DFT results

Si(001)-(2×1) surface terminated with hydrogen except at the reaction site, band of the umbrella of SiH3 bonded to Ge (one mode per cell) at the reacting site after the step SiH3CH3(g) → SiH3* + CH3* (at neighbouring atoms of two dimers in one row (bare Ge and bare Ge)), 2.4 nm² cell by PBEsol (remark: not checked against measurements; the product may have lower forms) -> IR intensity per cell with the field normal to the surface 110 km/mol